compound	space group	case	method	remark	specific surface energy [J/m^2]
K3Au5In	Imma	(101) surface	DFT-r2SCAN	-	0.44
GeTe3	P1	(021) surface	r²SCAN+rVV10	-	0.32
Nb6RhAu	Pm-3	(321) facet	DFT-r2SCAN	-	2.51
BaAgInSn2	I-4m2	(102) facet	r²SCAN+rVV10	-	0.65
LiBa8Ag7Te8F8	I-4m2	(102) facet	r²SCAN+rVV10	-	0.52
Sc3Zr4N8	P-1	(1-11) facet	DFT-r2SCAN	-	1.44
LiBaAs	P-6m2	(11-21) surface	r²SCAN+rVV10	perhaps lowered by a distortion	0.76
BaPd3Ag2	P6/mmm	(10-10) facet	DFT-r2SCAN	-	1.08
BaSnTeO6	P312	(11-22) facet	DFT-r2SCAN	-	0.92
Hg3TeSe2	Cc	(101) surface	DFT-r2SCAN	-	0.18
HgCd2SeS2	Cmc21	(110) facet	r²SCAN+rVV10	-	0.40
AcGaO3	Pm-3m	(211) facet	DFT-r2SCAN	-	1.39
Zr5C4	R-3m	(0001) surface	DFT-r2SCAN	-	1.34
Cs6SI4	R-3c	(01-12) surface	r²SCAN+rVV10	-	0.21
ordered AlSb0.5As0.5	P-4m2	(100) facet	r²SCAN+rVV10	-	0.82
chalcopyrite ZnGeAs2	I-42d	(110) surface	DFT-r2SCAN	-	0.71